Simulation summary

ordered Mg0.375Cd0.375Zn0.25O (space group Pmm2) | PBE | hole mass (harmonic mean over directions): 2.443 m_e
ordered GeHf0.5Ti0.5O3 (space group P4/mmm) | r2SCAN (remark: doubtful) | hole mass (harmonic mean over directions): 1.551 m_e
Sn2S3Se (space group Cm), at 3 GPa | LDA | hole mass (harmonic mean over directions): 0.945 m_e
monoclinic Li2ZrO3 (space group C2/c) | mBJ (remark: doubtful) | hole mass (harmonic mean over directions): 1.820 m_e
ordered PbHf0.5Ti0.5O3 (space group Fm-3m), (001)-plane biaxial strain: +2% | mBJ | hole mass (harmonic mean over directions): 0.544 m_e
BeSeO4 (space group I-4) | r2SCAN (remark: doubtful) | hole mass (harmonic mean over directions): 2.712 m_e
AuGaAsCl (space group I2_12_12_1) | rSCAN | hole mass (harmonic mean over directions): 0.349 m_e
ordered Cd0.25Zn0.75S0.5Se0.5 (space group P3m1), (0001)-plane biaxial strain: -2.4% | WC | hole mass (harmonic mean over directions): 0.304 m_e | energy relative to the unstrained cell: 10.22 meV/atom | mean in-plane stress, positive in tension: -3.080 GPa
Pb3ZrTi2O9 (space group Pm), -1.5% [010] uniaxial strain | r2SCAN (remark: doubtful) | hole mass (harmonic mean over directions): 0.567 m_e
SnSi6C7 (space group R3m), under 8 GPa | PBE | hole mass (harmonic mean over directions): 0.628 m_e
Ge5SnN8 (space group Pm), -1% biaxial strain in the (100) plane | PBE (remark: doubtful) | hole mass (harmonic mean over directions): 3.658 m_e
MgMoO4 (space group I4_1/amd) | TPSS | hole mass (harmonic mean over directions): 3.776 m_e